| Formula | Space group | Method | Volume [Å³ per atom] |
|---|---|---|---|
| Ca₂VInAl₂S₈ | P4̄2m | PBEsol | 22.1 |
| CH₃BrClF | Pnma | PET-MAD-S 1.6+D3(BJ) (machine-learned potential) | 14.2 |